{"formula": "LiBa2ReN4", "sg": "P21/m", "xc": "DFT-r2SCAN", "elastic modulus c11 [GPa]": 113, "elastic modulus c12 [GPa]": 38.8, "elastic modulus c13 [GPa]": 52.7, "elastic modulus c22 [GPa]": 157, "elastic modulus c23 [GPa]": 33.7, "elastic modulus c33 [GPa]": 96.4}
{"formula": "PdIr₃La₂As₄", "sg": "P4̄m2", "xc": "DFT-r2SCAN", "unscreened plasma energy of the conduction electrons [eV]": 3.44, "minimum unscreened ħω_p over polarizations [eV]": 2.39, "energy of the lowest-lying plasmon [eV]": 16.74, "solar-weighted absorptance of an optically thick sample [%]": 49, "visible transmittance T_vis at a film thickness of 10 nm [%]": 39, "bandwidth of hyperbolic dispersion [eV]": 0.00}
{"formula": "Ag₂LaSi₂", "sg": "P4/nmm", "xc": "DFT-r2SCAN", "R at λ = 450 nm [%]": 51, "R at λ = 550 nm [%]": 52, "R at λ = 633 nm [%]": 52, "R at λ = 650 nm [%]": 51}
{"formula": "Cu2InSeS2", "sg": "Cc", "xc": "DFT-r2SCAN", "maximum ρλ over the transport axes [×10⁻¹⁶ Ω m²]": 34.9}
{"formula": "ThCa₆Te₈", "sg": "Fm3̄m", "xc": "r2SCAN+rVV10", "occupied Te 5p band center relative to the valence band maximum [eV]": -1.54}
{"formula": "BiLa₂Tl₃Te₆", "sg": "C2/m", "xc": "r2SCAN+rVV10", "energy above the convex hull [meV/atom]": 13, "cohesive energy [eV per atom]": 3.74, "mass density [g/cm³]": 7.06, "formation energy per atom including spin-orbit coupling [eV per atom]": -0.928}
{"formula": "Mg3Ag2Zn7", "sg": "R-3m", "xc": "DFT-r2SCAN", "ε1 at 633 nm": -20, "imaginary part of the dielectric function at 633 nm": 24}
{"formula": "RuMg₃Er₂", "sg": "P4/mmm", "xc": "DFT-r2SCAN", "closest Er–Ru contact distance [Å]": 2.88, "shortest Mg–Mg distance [Å]": 3.10}
{"formula": "In₇Ba₂Ge", "sg": "P4̄m2", "xc": "DFT-r2SCAN", "imaginary part of the interband dielectric function at 3 eV": 14, "imaginary part of the interband dielectric function at 5 eV": 4.2}
{"formula": "Ca₄GeSb", "sg": "P4/mmm", "xc": "DFT-r2SCAN", "K0 [GPa]": 38}
{"formula": "GaAg₈", "sg": "I4/mmm", "xc": "DFT-r2SCAN", "formation energy from the elements [eV per atom]": 0.01}
{"formula": "C₈H₁₄O₁₂Sr₂", "sg": "P2₁/c", "xc": "r2SCAN+rVV10", "electric field gradient Vzz at Sr [×10²¹ V/m²]": -4.33, "EFG asymmetry (Sr)": 0.60, "Sr quadrupolar coupling constant CQ (absolute value) [MHz]": 31.9, "highest NQR transition frequency for Sr [MHz]": 5.17}
{"formula": "CdBiRbSe₃", "sg": "P2₁/m", "xc": "r2SCAN+rVV10", "mean atomic volume [Å³/atom]": 32.0}
{"formula": "Cr₂YCaO₈", "sg": "F222", "xc": "r2SCAN+U", "elastic modulus c44 [GPa]": 77.2, "elastic modulus c55 [GPa]": 42.9, "elastic modulus c66 [GPa]": 44.2}
{"formula": "ordered Sc₂Mg₀.₅Zn₂.₅", "sg": "P4/mmm", "xc": "DFT-r2SCAN", "electric field gradient Vzz at Mg [×10²¹ V/m²]": -0.70, "EFG asymmetry (Mg)": 0.00, "Mg quadrupolar coupling constant CQ (absolute value) [MHz]": 3.37, "highest NQR transition frequency for Mg [MHz]": 1.01}
{"formula": "Y4Pd3Si", "sg": "Pmm2", "xc": "DFT-r2SCAN", "mean atomic volume [Å³/atom]": 22.5}
{"formula": "Mo₃Hf₃AsP₂", "sg": "P6̄2m", "xc": "DFT-r2SCAN", "unscreened plasma energy of the conduction electrons [eV]": 2.44, "minimum unscreened ħω_p over polarizations [eV]": 2.05, "energy of the lowest-lying plasmon [eV]": 21.32, "solar-weighted absorptance of an optically thick sample [%]": 49, "visible transmittance T_vis at a film thickness of 10 nm [%]": 15, "bandwidth of hyperbolic dispersion [eV]": 0.00}
{"formula": "C₄H₄CuIN₂S", "sg": "P1̄", "xc": "DFT-HSE06", "calculated band gap [eV]": 1.92}
{"formula": "GaAlTe2", "sg": "P-6m2", "xc": "GW (G0W0 from r2SCAN)", "calculated band gap [eV]": 1.53}
{"formula": "In₄MgLaO₈", "sg": "R3m", "xc": "DFT-r2SCAN", "mean atomic volume [Å³/atom]": 14.2}
{"formula": "Ho₂NdLi₃Te₆", "sg": "C2/m", "xc": "r2SCAN+rVV10", "density of states effective mass for electrons [m₀]": 1.1, "effective density of states in the conduction band at 300 K [cm⁻³]": 2.7e+19, "energy of the next conduction band above the lowest one [eV]": 0.38, "hole effective mass mp* [m₀]": 0.55, "valence-band density-of-states effective mass [m₀]": 1.4, "effective density of states for holes at T = 300 K [cm⁻³]": 4e+19}
{"formula": "Al₃Sm₂Ge₄", "sg": "Cmce", "xc": "DFT-r2SCAN", "closest Al–Ge contact distance [Å]": 2.51, "closest Sm–Ge contact distance [Å]": 3.07}
{"formula": "Lu₂O₂Se", "sg": "P3̄m1", "xc": "DFT-r2SCAN", "electric field gradient Vzz at Lu [×10²¹ V/m²]": 0.121, "EFG asymmetry (Lu)": 0.00, "Lu quadrupolar coupling constant CQ (absolute value) [MHz]": 10.2, "highest NQR transition frequency for Lu [MHz]": 2.19, "electric field gradient Vzz at O [×10²¹ V/m²]": -2.01, "EFG asymmetry (O)": 0.00}
{"formula": "Sn₂CuY₂", "sg": "C2/m", "xc": "DFT-r2SCAN", "remark": "metallic, and in good metals electrons carry most of the heat", "K/μ": 1.82, "longitudinal acoustic velocity [km/s]": 4.48, "transverse acoustic velocity [km/s]": 2.52, "average elastic wave velocity vm [km/s]": 2.80, "ΘD [K]": 290, "κL,min [W/mK]": 0.64}
{"formula": "Ga₄Ir₃NiY₂", "sg": "P4̄m2", "xc": "DFT-r2SCAN", "4d orbital population per Y atom (occupied states)": 1.9, "mean energy of the filled yttrium 4d states measured from the Fermi level [eV]": -2.96, "3d orbital population per Ni atom (occupied states)": 8.8, "mean energy of the filled nickel 3d states measured from the Fermi level [eV]": -1.88, "5d orbital population per Ir atom (occupied states)": 8.1, "mean energy of the filled iridium 5d states measured from the Fermi level [eV]": -2.83}
{"formula": "AuAsF₆", "sg": "C2/c", "xc": "DFT-r2SCAN", "calculated smallest same-k valence-to-conduction gap with SOC [eV]": 2.06}
{"formula": "C15 LaNi2", "sg": "Fd-3m", "xc": "DFT-r2SCAN", "elastic shear modulus [GPa]": 30.2, "Young's modulus [GPa]": 83.1, "Poisson's ratio": 0.37, "mass density [g/cm³]": 8.71, "bulk modulus under hydrostatic loading [GPa]": 110, "universal elastic anisotropy index": 0.08}
{"formula": "C₁₀H₁₃Cl₂NO₄", "sg": "P1̄", "xc": "r2SCAN+rVV10", "average atomic basin volume of carbon from Bader analysis [Å^3]": 8.3, "average atomic basin volume of hydrogen from Bader analysis [Å^3]": 5.4, "average atomic basin volume of oxygen from Bader analysis [Å^3]": 16.3, "average atomic basin volume of nitrogen from Bader analysis [Å^3]": 10.2, "average atomic basin volume of chlorine from Bader analysis [Å^3]": 28.4}
{"formula": "YPbCsI₆", "sg": "P312", "xc": "r2SCAN+rVV10 shifted to the HSE06 gap", "refractive index perpendicular to the c axis at 589 nm": 2.12, "real part of the refractive index for E ∥ c at 589 nm": 2.07}
{"formula": "NaGaN₄H₈", "sg": "P2₁/c", "xc": "r2SCAN+rVV10", "elastic shear modulus [GPa]": 5.4, "Young's modulus [GPa]": 14.3, "Poisson's ratio": 0.31, "mass density [g/cm³]": 1.95, "bulk modulus under hydrostatic loading [GPa]": 11.9, "universal elastic anisotropy index": 2.7}
{"formula": "Pb₂Tl₂O₃", "sg": "C2/c", "xc": "r2SCAN + spin-orbit coupling", "VB spin splitting [meV]": 0.00, "k-linear spin-splitting coefficient of the valence band [eV Å]": 0.00, "CB spin splitting [meV]": 0.00, "spin-splitting strength α in the conduction band [eV Å]": 0.00}
{"formula": "Sn₁₂Au₄Ba", "sg": "Im3̄", "xc": "DFT-r2SCAN", "Fermi-level DOS projected onto Ba 5d orbitals (per eV per Ba atom)": 0.17, "Fermi-level DOS projected onto Au 5d orbitals (per eV per Au atom)": 0.029, "Fermi-level DOS projected onto Sn 5s orbitals (per eV per Sn atom)": 0.029, "Fermi-level DOS projected onto Sn 5p orbitals (per eV per Sn atom)": 0.38}